According to RPBE on rescaled r2SCAN geometries, the Ni_Cu-B_i pair in copper (Cu) (Fm-3m, No. 225) (1.84 Å pair in a 108-site cell, 4 host atoms common to both first shells, B–Cu coordination number 5) (remark: not checked against measurements; the lone B has another site of nearly the same energy) has a binding energy (positive if they attract) of 0.441 eV.
At the PBEsol level, (Na, Ta) co-substituted perovskite BaTiO3 (4 Na on Ba sites and 4 Ta on Ti sites per 8 formula units) (single quasirandom supercell relaxed to zero stress, Cc, pseudocubic axes ordered a ≤ b ≤ c) (remark: not checked against measurements; the cell is polar, so this may be a frozen ferroelectric's response; includes local shifts around the defects) shows an ionic polarization from formal charges of 12.8 μC/cm².
At the ωB97X-D3(BJ) level, the reactant complex of the gas-phase protolysis MoO(OH)3Cl + H2O → MoO(OH)4 + HCl (singlet) shows a H-Cl distance (bond that the reaction forms) of 3.06 Å and a H-Cl Mayer bond order (bond that the reaction forms) of 0.00.
According to r2SCAN+rVV10, the etch step HF(g) → F (on 1 Zr) + H (on 1 O) (HF splitting its H-F bond, starting over Zr and O) on hydroxylated m-ZrO2(-111) (2.3 terminal OH, 2.3 bridging OH, 2.3 H2O per nm²) (1.33 nm² supercell) has a change in the cell's outward dipole (with the products adsorbed, from the surface before the step) of -0.13 e Å.
According to RPBE//rev-vdW-DF2, bond scission in Zr(CH3O)(CH3)* to give Zr(CH3O)* and CH3* on ZrSi2(021) with Si termination (axis convention c < a < b) has an activation barrier from the adsorbed reactant of 0.16 eV.
At the RPBE//rev-vdW-DF2 level, AlH(CH3) adsorbed on Al/Ni-terminated NiAl(110) precovered with 2.4 acac per nm² (1.64 nm² cell, acac: acetylacetonate) (remark: the same calculation in rev-vdW-DF2 missed its lab check on clean surfaces; the clean surface's cell may differ in width) shows a change in adsorption energy from the clean surface (positive if weaker) of 0.04 eV.
According to r2SCAN+rVV10, the band of the Ga-O stretch of OH bonded to Ga (6 modes per cell) on GaAs(110) with all Ga on-top sites singly occupied by OH and all As on-top sites by H (1.4 nm² supercell) (remark: not checked against measurements) has an infrared intensity (per cell, field normal to the surface) of 100 km/mol.
At the CCSD(T) with measured sublimation enthalpies level, the reaction Pt(CH3)2(CO)2(g) + 5/2 O2(g) → Pt(s) + 2 CO2(g) + 2 CO(g) + 2 H2(g) + H2O(g) shows a reaction enthalpy at 298 K of -10.47 eV.
At the r²SCAN level, amorphous ZrO2 with one added Co atom (cell average, taking the minimum-energy configuration from each cell) (remark: not checked against measurements; a learned potential made the glass) shows a transition level above valence band (+3/+2) of 1.03 eV and a transition level above valence band (+2/+1) of 2.80 eV.
At the r²SCAN level, an H on metal at an O vacancy holding two H (charge 0) in a-Ga-Zn-O (cation ratio Ga:Zn = 1:5) (remark: such values missed their lab check, which had only other elements; a learned potential made the glass; most sites include a lasting rearrangement of the glass) shows a size of the quadrupole coupling C_Q of ²H (mean over the 4 sites where it's bonded to 3 Zn) of 0.048 MHz.
At the HSE06 on r2SCAN geometries level, an In atom (bonded to 5 O; 3.02 Å from the defect) at an O vacancy (charge +2; the missing O was bonded to 4 In; nearest metals In at 2.1 Å, In at 2.1 Å, In at 2.6 Å, In at 3.0 Å and In at 3.5 Å) in amorphous form of In2O3 (remark: such values missed their lab check, which had only other elements; a learned potential made the glass) shows a quadrupole coupling C_Q of ¹¹⁵In of -393 MHz.
According to optB88-vdW//rev-vdW-DF2, the dissociation of Ru(acac)3* into Ru(acac)2* and acac* on Ru(0001) with 5.0 preadsorbed O atoms per nm² (1.59 nm² cell, acac: acetylacetonate) (remark: the same calculation in rev-vdW-DF2 missed its lab check on clean surfaces' barriers; the barrier may be far too high, as the path may not begin at the reactant's lowest pose; DFT didn't follow the whole path) has an activation barrier from the adsorbed reactant of 0.97 eV.
According to r2SCAN+rVV10 on rev-vdW-DF2 geometries, an ordered monolayer of the phosphonic acid C11H26NO3P (R-PO(OH)2 → RPO3H* + H*, R = 11-aminoundecyl, H* on a surface anion) on clean anatase TiO2(101) surface (molecules packed at 2.58 per nm², 1 to a cell) (remark: this kind of calculation missed its lab check; such changes were mostly too negative) has a change in work function on coating (the step in the vacuum level, with no band bending) of -1.64 eV.
According to r2SCAN-D4/SMD//B3LYP-D4, aqueous-phase Si–H scission of Si(OH)3-H by the NH2O⁻ ion (3 extra explicit H2O, [etchant] = 1 M, associative pathway) (remark: this method missed its lab check) has a Gibbs energy of the reactant complex relative to the separated reactants (25 °C) of -32.6 kJ/mol, a Gibbs energy of the first transition state relative to the separated reactants (Si-O forms, 25 °C) of 7.8 kJ/mol, a Gibbs energy of the first intermediate relative to the separated reactants (adduct, 25 °C) of 0.2 kJ/mol, a Gibbs energy of the second transition state relative to the separated reactants (Si-H breaks, 25 °C) of 31.7 kJ/mol, a Gibbs energy of the second intermediate relative to the separated reactants (with the bond broken and a new group on the center, 25 °C) of 0.1 kJ/mol and a Gibbs energy of the product complex relative to the separated reactants (25 °C) of -101.4 kJ/mol.
At the rev-vdW-DF2 on r2SCAN+rVV10 geometries level, the reaction Si-CH3 + CH3OH → Si-OCH3 + CH4 of one molecule with one Si-CH3 bond in hydrogenated amorphous silicon carbide (a-SiC:H, 42 at.% H, Si40C44H60 cell) (at a representative 1.86 Å Si–C bond, with the attacked Si coordinated by 4 C, and the leaving C by 3 H and 1 Si at 107°, 113° and 114° to that bond) (remark: the same calculation in r2SCAN+rVV10 missed its lab check on reaction energies; the glass is a bond-switching model) shows a reaction energy (from the free gas and the empty glass, with the by-product removed to the gas, negative if favourable) of -1.18 eV.
According to rev-vdW-DF2, the reaction Ni(tmeda)Cl2* → Ni(CH3N(CH2)CH2CH2N(CH3)CH3)Cl2* + H* on Ni/Si-terminated NiSi(111) precovered with 2.6 N(CH3)2 per nm² (1.54 nm² cell, tmeda: tetramethylethylenediamine) (remark: this method missed its lab check on clean surfaces' barriers; an adsorbed state may be short-lived; the barrier may be too low, as DFT didn't follow the whole path) has an activation barrier from the adsorbed reactant of 1.20 eV.
According to HSE06//r2SCAN+rVV10, the removal of one surface atom as NH3(g) on F- and NH-bearing amorphous Si3N4, restructured, with 0.9 HF/nm² adsorbed (surface unit cell of 1.16 nm²) (remark: not checked against measurements; a rebuilt layer, which a real surface needn't reach; an upper bound; one patch of a glass that a learned potential made) has a removal energy (at the easiest site found, with any ligands taken from the surface) of 4.76 eV.
At the HSE06 level, an Os-on-Al substitution (OsAl) in aluminum nitride (AlN) (charge -2, spin 3/2, about C3v symmetry, nucleus: N with 3 Al at 1.82 Å and 1 Os at 2.10 Å, 2.1 Å from the atom with the most spin) shows an isotropic ¹⁴N hyperfine coupling a of 0.07 MHz, an axial ¹⁴N hyperfine coupling b (A∥ = a + 2b) of -0.88 MHz, a quadrupole coupling eQVzz/h of ¹⁴N of 1.67 MHz, a field-gradient asymmetry η of 0.00, a net spin on the atom (in its Voronoi cell) of 0.099 electrons and a net p spin on the atom (in its PAW sphere) of 0.025 electrons.
According to PBEsol, ZrO2 in the tetragonal P42/nmc structure with Eu replacing 6.25% of the cations, charge-balanced by vacancies on 1.56% of the O sites (stress-free, Zr30Eu2O63 SQS supercell, one configuration) (remark: the same calculation in r2SCAN+rVV10 missed its lab check) has an energy relative to the polar Pca21 phase of -1.8 meV per formula unit.
According to HSE06 + one-dimensional multiphonon theory, La on Zr's site next to a vacancy of O in HfZrO4 (Pc) (on the O site with 1 Hf + 2 Zr neighbours at a mean 2.11 Å, net spin 1 μB at charge -2 and 0 μB at charge -3) (remark: one charge is never the lowest (negative U); such values missed their lab check badly, and real capture can be far faster) has a direct multiphonon capture cross-section at 300 K (electron capture at charge -2) of 4.3e-19 cm², a direct multiphonon capture cross-section at 150 K (electron capture at charge -2) of 3.8e-20 cm², a direct multiphonon capture cross-section at 450 K (electron capture at charge -2) of 1.3e-18 cm², a direct multiphonon capture coefficient at 300 K (electron capture at charge -2) of 3.8e-12 cm³/s and an activation energy of the capture cross-section near 300 K (electron capture at charge -2) of 0.08 eV.
According to HSE06//r2SCAN+rVV10, the removal of one surface atom as H2O(g) on initially bare a-Al2O3 with 5.4 HCl adsorbed per nm² (surface unit cell of 1.11 nm²) (remark: not checked against measurements; a rebuilt layer, which a real surface needn't reach; an upper bound; one patch of a glass that a learned potential made) has a removal energy (at the easiest site found, with any ligands taken from the surface) of 1.25 eV.
According to r²SCAN, a Zn atom (bonded to 4 O; 3.64 Å from the defect) at an O vacancy holding one H (charge +1; as H on metal; the missing O was bonded to 4 Zn; nearest metals Zn at 1.9 Å, Zn at 2.0 Å, Zn at 2.1 Å, Zn at 3.1 Å and Zn at 3.1 Å) in amorphous In-Zn oxide (In:Zn = 1:5) (remark: not checked against measurements; a learned potential made the glass; without the cell's charged background, about 0.2 eV higher per unit of positive charge; with the core hole its sign may differ) has an initial-state Zn 1s binding-energy shift (relative to its element's mean in the defect-free film) of -0.06 eV and an initial-state Zn 1s binding-energy shift (relative to the same atom without the defect) of -0.10 eV.
According to rev-vdW-DF2, the band of the Si-O stretch of OH bonded to Si (mixed with the bend of OH bonded to Si; motion of the slab's own bonds; 5 modes per cell) at the reacting site before the step Hf-O-H* + AlMe3 → Hf-O-AlMe2* + CH4 (earlier: HfCl4 binds at O-H and loses Cl as HCl, then H2O replaces the grafted group's Cl with OH, releasing HCl (three times)) on α-cristobalite SiO2(101) surface with 4.9 single silanol groups per nm² (1.6 nm² supercell) (remark: not checked against measurements) has an infrared intensity (per cell, field normal to the surface) of 260 km/mol.
At the LAK on r2SCAN geometries level, an O atom (bonded to 1 In, 1 Ga and 2 Zn at 1.87 to 2.14 Å) (the higher in coupling of 2 such) in amorphous indium gallium zinc oxide with an atomic ratio of In:Ga:Zn = 1:1:4 (pristine, quenched model 5) (remark: such values missed their lab check; a learned potential made the glass) shows a quadrupole coupling C_Q of ¹⁷O of 2.88 MHz.
At the r2SCAN+rVV10 level, the reaction Si-O + CH3OH → Si-OCH3 + H-O of one molecule with one Si-O bond in phosphorus-doped oxide (PSG) with 1 P per 8 Si (Si32P4O74 cell) (one 1.63 Å bond screened for low saddle-point and product energies, nearest neighbours 4 O for the attacked Si and 2 Si for the leaving O, whose bond angle is 126°) (remark: not checked against measurements; the glass is a bond-switching model) shows an energy of the molecule beside the bond before it reacts (relative to the free gas and the empty glass) of -0.50 eV.
At the r2SCAN+rVV10 level, Ge(110), each top Ge atom capped by one H, after adsorption of 4.4 HCl nm⁻² (surface unit cell of 1.36 nm²) (remark: a rebuilt layer, which a real surface needn't reach) shows a mean Bader charge (added H bonded to 1 Ge) of -0.29 e and a mean H-Ge bond length (added H bonded to 1 Ge) of 1.531 Å.
According to r2SCAN+rVV10 with HSE06 band edges, the Fe interstitial (Fe_{i}) in 2H-molybdenum diselenide (remark: a lower state may be missing) has a zero phonon line (hole capture at charge 0) of 0.94 eV, a relaxation energy (hole capture at charge 0) of 0.12 eV, a mean phonon energy (hole capture at charge 0) of 27 meV, a lower bound on the Huang Rhys factor (hole capture at charge 0) of 4.6, a classical barrier to nonradiative capture (hole capture at charge 0) of 1.34 eV and an emission width at 300 K (hole capture at charge 0) of 0.20 eV.
According to LC-ωPBE-D3(BJ)/SMD//B3LYP-D4, the Si-Si bond rupture of SiH2-Si under attack by HF2⁻ (with NH4⁺) in aqueous solution, on an edge of a ten-atom cage of silicon with H caps, as on a (100) face (cluster model) (extra explicit H2O: 3, etchant: 1 mol/L, preassociated, mechanism: associative) (remark: this method missed its lab check; rough, as its top isn't a saddle; B3LYP-D4 and ωB97M-V disagree, so the saddle may be misplaced) has a Gibbs energy barrier at 25 °C (largest rise from the reactants or any minimum reached first) of 128.9 kJ/mol and a log10 of the Eyring rate per bond in s⁻¹ (25 °C, 1 mol/L of preassociated etchant) of -9.8.
According to RPBE//rev-vdW-DF2, the SiH2I2 adsorbate on a tetragonal MoSi2(112) slab with Si termination and a pre-existing Br adlayer of 6.5 atoms nm⁻² (1.24 nm² surface supercell) (remark: the same calculation in rev-vdW-DF2 missed its lab check on clean surfaces; the surface itself rearranges; the layer has a lower arrangement that the search missed) has an adsorption energy (negative if bound) of 0.28 eV and a change in adsorption energy from the clean surface (positive if weaker) of 0.10 eV.
According to r2SCAN molecular dynamics, the recoil ejection of HfF4 from the surface of rearranged form of amorphous HfO2 with F, then modified (O replaced by 2 F: 2.5 per nm²) (kick along the outward normal to the group HfF4 as a whole with ligands that it shared with its neighbours, which has 1 Hf-F, 1 Hf-O and 3 F-Hf bonds to the surface and whose Hf lies 1.86 Å below the highest atom, 1.19 nm² cell at 0 K, one trajectory after a recoil of 9.157 eV) (remark: may be off, as the trajectory didn't conserve energy well; a learned potential made the glass) has a kinetic energy of the HfF4 along the normal (at 20.04 fs) of 7.43 eV, a kinetic energy of the HfF4 along the normal (at 44.04 fs) of 4.74 eV, a kinetic energy of the HfF4 along the normal (at 74.04 fs) of 2.70 eV, a kinetic energy of the HfF4 along the normal (at 116.04 fs) of 1.49 eV, a kinetic energy of the HfF4 along the normal (at 167.04 fs) of 1.08 eV and a kinetic energy of the HfF4 along the normal (at 224.04 fs) of 0.86 eV.
According to PBEsol ΔSCF on r2SCAN+rVV10 geometries, a Hf atom (in C8H25HfN4; bonded to 4 N, and to 2 F of the surface) of reacted Hf(NMe2)4 (turned into C8H25HfN4 (with H from the slab, on F)) on GaN(10-10), with one F on each top Ga and one H on each top N (coverage 1.01 per nm²) (remark: its lab check passed, but had no case like this; its calibration, in a metal, may not carry over; other products may be lower; less sure for a transition metal in a compound) has a core-level Hf 4f7/2 binding energy (from the vacuum level of the adsorbate-free surface, calibrated to one measured line) of 21.46 eV.
At the harmonic transition-state theory on RPBE//rev-vdW-DF2 level, the reaction MoH(NH3)Cp2* → Mo(NH3)Cp2* + H* on Mo/N-terminated β-Mo2N(001) (remark: an adsorbate's ring lies on the surface, and has nearly left its metal) shows a log10 of the forward rate constant in s⁻¹ (200 °C) of 10.9, a log10 of the forward rate constant in s⁻¹ (300 °C) of 11.4, a log10 of the forward rate constant in s⁻¹ (400 °C) of 11.7 and a log10 of the backward rate constant in s⁻¹ (300 °C, per site at unit coverages) of 10.6.